1. reaction Sc(CH3CH(CH2)CH3)Cp2* + H* → ScCp2* + CH3CH(CH3)CH3* on Al/Sc-terminated Al3Sc(111): harmonic transition-state theory on optB88-vdW//rev-vdW-DF2 (remark: the same calculation in rev-vdW-DF2 missed its lab check on barriers; a pose with a barely broken bond is lower) log10 of the site-normalized forward rate constant in s⁻¹ at unit coverages, 200 °C 3.8, log10 of the site-normalized forward rate constant in s⁻¹ at unit coverages, 300 °C 5.5, log10 of the site-normalized forward rate constant in s⁻¹ at unit coverages, 400 °C 6.7
2. amorphous In-Ga-Zn-O (In:Ga:Zn = 1:2:1), O atom (bonded to 2 In and 1 Ga at 1.79 to 2.21 Å), sample 3, generated by quenching, no defect introduced: LAK on r2SCAN geometries (remark: such values missed their lab check; a learned potential made the glass) ¹⁷O C_Q 3.67 MHz
3. gaseous Hf(cyclo[NSiH2NHSiH2])(MeCp)2(CH3): ωB97X-D3(BJ) electric dipole moment 1.67 D
4. Si<sub>4</sub>O<sub>5</sub>N<sub>2</sub> on (001)-oriented Si, Si dangling bond (backed by three Si, a centre of the Pb family) near the interface, 0.9 Å into the Si from interface 1, total charge 0, reaction: Si-H + HF → Si-F + H2: RPBE (remark: one path at one site in one model; the reactants have a lower arrangement; not checked against measurements) relative energy of the initial configuration (zero: neutral passivated defect alone + gaseous HF) 1.24 eV